Simulation summary

transition-state theory on rev-vdW-DF2//r2SCAN+rVV10 gives the reaction O-H* + HfCp(OMe)3 → O-Hf(C5H5)(OMe)2* + MeOH (HfCp(OMe)3 = (cyclopentadienyl)trimethoxohafnium) at a full inhibitor layer of bis(dimethylamino)dimethylsilane (bound by SiMe2(NMe2)2 + H* → SiC4H12N* + C2H7N; 1.7 per nm²) on a-HfO2 with an OH site density of 6.7 sites/nm² (1.19 nm² surface unit cell, gas-phase pressure of 10 Pa) (remark: not checked against measurements; from a constrained structure, not a true saddle; includes a rearrangement of the surface; one patch of a glass that a learned potential made; the top may be a constrained point on the way into the layer; with estimated vibrations) a decadic logarithm of the rate coefficient in s⁻¹ for reaction out of the adsorbed state at 250 °C of -0.7.
transition-state theory on rev-vdW-DF2//r2SCAN+rVV10 predicts that the reaction Ru(EtCp)2 → Ru(EtCp)* + EtCp* (Ru(EtCp)2 = bis(ethylcyclopentadienyl)ruthenium) at a full inhibitor layer of imidazole (bound by imidazole → C3H3N2* + ½ H2; 6.1 per nm²), less one molecule per cell, on bare Cu(111) slab (1.48 nm² surface unit cell, gas-phase pressure of 10 Pa) (remark: not checked against measurements; a surface atom is drawn up, over an unknown barrier; from a constrained structure, not a true saddle; its electronic state is in doubt; with estimated vibrations) has a decadic logarithm of the rate coefficient in s⁻¹ for reaction out of the adsorbed state at 250 °C of -27.6.
transition-state theory on r2SCAN+rVV10 gives the reaction HfCp(NMe2)3 → C11H22HfN3* + H* (by C-H scission; HfCp(NMe2)3 = (cyclopentadienyl)tris(dimethylamido)hafnium) at a full inhibitor layer of octylphosphonic acid (bound by OctPO3H2 → PC8H18O3* + ½ H2; 5.4 per nm²) on bare W(110) (1.48 nm² cell, gas at 10 Pa) (remark: not checked against measurements; a surface atom is drawn up, over an unknown barrier; from a constrained structure, not a true saddle; with estimated vibrations) a decadic logarithm of the rate coefficient in s⁻¹ for reaction out of the adsorbed state at 250 °C of -102.5.
transition-state theory on ωB97M-V//r2SCAN+rVV10 gives the reaction Co(C5H5)* + H2 → CoH(C5H5)* + H* (with that H on an atom that held the fragment) on methylated amorphous SiO2 (a model of SiOCH), with 2.8 Si-CH3 and 1.4 OH per nm², carrying the product of O-H* + CoCp2 → O-Co(C5H5)* + CpH (1.45 nm² cell, gas at 10 Pa) (remark: not checked against measurements; a spin crossing wasn't calculated; one patch of a glass that a learned potential made; the precursor's own reaction is doubtful; the slab may have a lower form; with estimated vibrations) a decadic logarithm of the rate coefficient in s⁻¹ for reaction out of the adsorbed state at 250 °C of 6.0.
transition-state theory on optB88-vdW//r2SCAN+rVV10 predicts that the reaction Ru(tmm)(CO)3 → Ru(tmm)(CO)2* + CO* (Ru(tmm)(CO)3 = tricarbonyl(trimethylenemethane)ruthenium) at a full inhibitor layer of octylphosphonic acid (bound by OctPO3H2 → PC8H18O3* + ½ H2; 5.7 per nm²), less one molecule per cell, on bare Ru(0001) slab (1.57 nm² surface unit cell, gas-phase pressure of 10 Pa) (remark: not checked against measurements; from a constrained structure, not a true saddle; the inhibitors move aside, over an unknown barrier; the reference layer relaxed to a lower form; with estimated vibrations) has a decadic logarithm of the rate coefficient in s⁻¹ for reaction out of the adsorbed state at 250 °C of -38.4.
transition-state theory on ωB97M-V//r2SCAN+rVV10 gives the reaction Ru(EtCp)* + H2 → RuH* + EtCpH on Ru(EtCp)(NC4H4)-exposed amorphous Al2O3 (7.2 OH·nm⁻²) carrying O-Ru(EtCp)* from reaction with O-H*, with pyrrole released (1.11 nm² surface unit cell, gas-phase pressure of 10 Pa) (remark: not checked against measurements; from a constrained structure, not a true saddle; one patch of a glass that a learned potential made; the precursor's own reaction is doubtful; the reference surface relaxed to a lower form; the slab has a lower form; with estimated vibrations) a decadic logarithm of the rate coefficient in s⁻¹ for reaction out of the adsorbed state at 250 °C of 3.7.